Computed values

At the MACE-MPA-0 (machine-learned potential) level, Fe2PdNi6 in C2/m (remark: without LO-TO splitting) shows a highest Γ-point phonon frequency of 242 cm⁻¹.
According to PBEsol, CoNi5Cu4 in P4/mmm (remark: without LO-TO splitting) has a highest Γ-point phonon frequency of 298 cm⁻¹.
At the PBEsol level, V2MoCr in P4/mmm (remark: without LO-TO splitting) shows a highest Γ-point phonon frequency of 331 cm⁻¹.
According to MACE-MPA-0 (machine-learned potential), Ag2GeS3 in Cc (remark: without LO-TO splitting) has a highest Γ-point phonon frequency of 379 cm⁻¹.
At the SevenNet-0 (machine-learned potential) level, Pd4NiAl5 in P4/mmm (remark: without LO-TO splitting) shows a highest Γ-point phonon frequency of 353 cm⁻¹.
At the PBEsol level, Ni3Ge4 in C2/m (remark: without LO-TO splitting) shows a highest Γ-point phonon frequency of 304 cm⁻¹.
At the EAM (force field) level, Ag2CuAl2 in R3m (remark: without LO-TO splitting) shows a highest Γ-point phonon frequency of 283 cm⁻¹.
At the PET-MAD-S 1.6 (machine-learned potential) level, BaCa2Au2 in Cmc21 (remark: without LO-TO splitting) shows a highest Γ-point phonon frequency of 204 cm⁻¹.
According to PET-OMat-S (machine-learned potential), Ti3Ni3Ge2Si in P-62m (remark: without LO-TO splitting) has a highest Γ-point phonon frequency of 365 cm⁻¹.
According to PET-MAD-S 1.6 (machine-learned potential), Au8AgIn2 in Immm (remark: without LO-TO splitting) has a highest Γ-point phonon frequency of 140 cm⁻¹.
At the PBEsol level, TiMoC in I41md (remark: without LO-TO splitting) shows a highest Γ-point phonon frequency of 713 cm⁻¹.
At the PBEsol level, Cs2AuCdO in P21/m (remark: without LO-TO splitting) shows a highest Γ-point phonon frequency of 452 cm⁻¹.
At the PBEsol level, Pt2Cu3 in P42/m (remark: without LO-TO splitting) shows a highest Γ-point phonon frequency of 234 cm⁻¹.
According to MACE-MPA-0 (machine-learned potential), Nb6Mo5Ru in Immm (remark: without LO-TO splitting) has a highest Γ-point phonon frequency of 245 cm⁻¹.
At the PBEsol level, Rh5Cu in C2/m (remark: without LO-TO splitting) shows a highest Γ-point phonon frequency of 238 cm⁻¹.
According to PBEsol, Fe3Co4Ge2 in P-3m1 (remark: without LO-TO splitting) has a highest Γ-point phonon frequency of 277 cm⁻¹.
At the PBEsol level, Y2ScIn2 in P4/mbm (remark: without LO-TO splitting) shows a highest Γ-point phonon frequency of 186 cm⁻¹.
According to PBEsol, Zr3CAs in Cmcm (remark: without LO-TO splitting) has a highest Γ-point phonon frequency of 613 cm⁻¹.
According to PBEsol, InAl2P2As in Cm (remark: without LO-TO splitting) has a highest Γ-point phonon frequency of 435 cm⁻¹.
According to PET-MAD-S 1.6 (machine-learned potential), In2TeS in Pmn21 (remark: doubtful: it relaxed to a cell whose proportions differ from the given one's by over 8%; without LO-TO splitting) has a highest Γ-point phonon frequency of 306 cm⁻¹.
According to PET-OMat-S (machine-learned potential), Ni3AuSb8 in R-3 (remark: without LO-TO splitting) has a highest Γ-point phonon frequency of 228 cm⁻¹.
At the PBEsol level, Mn2FeAl3 in P4/mmm (remark: without LO-TO splitting) shows a highest Γ-point phonon frequency of 364 cm⁻¹.
According to PBEsol, In2Se5 in I4/m (remark: without LO-TO splitting) has a highest Γ-point phonon frequency of 237 cm⁻¹.
At the rVV10 level, HfSnPtSe6 in Cm (remark: without LO-TO splitting) shows a highest Γ-point phonon frequency of 227 cm⁻¹.